compound; system; theory; remark; result
clean TiN(100); "reaction Mn(EtCp)2 → C14H17Mn* + H* (by C-H scission, on the surface's metal atoms; Mn(EtCp)2 = bis(ethylcyclopentadienyl)manganese), in-plane cell area 1.16 nm²"; RPBE//r²SCAN+rVV10; "not checked against measurements; the gas's spin state is unsure; the product is barely a minimum"; reaction energy before product desorption, relative to the separated reactants 0.52 eV
amorphous HfO2 with 6.7 OH per nm², carrying the product of Mo(cht)(CO)3 → Mo(cht)(CO)2* + CO; reaction Mo(cht)(CO)2* + H2 → Mo(cht)(CO)2(H2) (which leaves the surface), 1.19 nm² cell; rev-vdW-DF2//r²SCAN+rVV10; "not checked against measurements; one patch of a glass that a learned potential made; the precursor's own reaction is doubtful; the reference surface relaxed to a lower form; the surface rearranged as it relaxed"; "reaction energy before product desorption, relative to the separated reactants 0.07 eV; overall reaction energy, separated reactants to separated products 0.91 eV; reaction energy for desorption of the gaseous product 0.84 eV"
a-SiO₂ slab with 4.1 surface OH per nm²; "reaction O-[C3H9Si]* + Y(MeCp)3 → O-Y(MeCp)2* + [C3H9Si]MeCp (Y(MeCp)3 = tris(methylcyclopentadienyl)yttrium) at a full inhibitor layer of (dimethylamino)trimethylsilane (bound by SiMe3(NMe2) + H* → SiC3H9* + C2H7N; 2.8 per nm²), in-plane cell area 1.45 nm²"; r²SCAN+rVV10; "not checked against measurements; one patch of a glass that a learned potential made; the slab has a lower form"; overall reaction energy, separated reactants to separated products 0.83 eV
wurtzite CoO(0001) with 5.7 bridging OH per nm² (a model of cobalt's native oxide); "reaction [C6H5N]H* + MoO2Cl2 → [C6H5N]MoOCl2(OH)* at a full inhibitor layer of aniline (bound by aniline + OH* → C6H6N* + H2O; 3.6 per nm²), 1.40 nm² cell"; HSE06-D3(BJ)//r²SCAN+rVV10; "not checked against measurements; other bonds change too"; reaction energy before product desorption, relative to the separated reactants -1.61 eV
AlN(0001), with NH2 on three in four of the top Al atoms and NH3 on the rest, carrying the product of N-H* + MoO2(acac)2 → N-MoO(OH)(acac)2*; reaction MoO(OH)(acac)2* + H2 → MoHO(OH)(acac)* + Hacac, in-plane cell area 1.00 nm²; r²SCAN+rVV10; "not checked against measurements; the polar slab has an unscreened field; the precursor's own reaction is doubtful"; "reaction energy before product desorption, relative to the separated reactants -0.04 eV; overall reaction energy, separated reactants to separated products 0.89 eV; reaction energy for desorption of the gaseous product 0.93 eV"
clean W(110) surface; "reaction Hf(NMe2)4 → Hf(NMe2)3* + NMe2* (Hf(NMe2)4 = tetrakis(dimethylamido)hafnium) at a full inhibitor layer of diethyl disulfide (bound by Et2S2 → 2 C2H5S*; 2.7 per nm²), less one molecule per cell,, in-plane cell area 1.48 nm²"; rev-vdW-DF2//r²SCAN+rVV10; "not checked against measurements; the inhibitors move aside, over an unknown barrier; the reference layer relaxed to a lower form"; reaction energy before product desorption, relative to the separated reactants -0.25 eV
bare Cu(100); "reaction Hf(NMe2)4 → C8H23HfN4* + H* (by C-H scission; Hf(NMe2)4 = tetrakis(dimethylamido)hafnium) at a full inhibitor layer of butanethiol (bound by BuSH → C4H9S* + ½ H2; 5.9 per nm²), less one molecule per cell,, 1.01 nm² cell"; optB88-vdW//r²SCAN+rVV10; "not checked against measurements; a product has no bond to the surface, and might desorb; the reference layer relaxed to a lower form"; reaction energy before product desorption, relative to the separated reactants 0.49 eV
clean Pt(111) surface; "reaction Hf(NMe2)4 → C8H23HfN4* + H* (by C-H scission; Hf(NMe2)4 = tetrakis(dimethylamido)hafnium) at a full inhibitor layer of pyridine (bound by pyridine → C5H4N* + ½ H2; 4.2 per nm²), in-plane cell area 1.67 nm²"; rev-vdW-DF2//r²SCAN+rVV10; "not checked against measurements; a product has no bond to the surface, and might desorb; the inhibitors move aside, over an unknown barrier"; reaction energy before product desorption, relative to the separated reactants 1.03 eV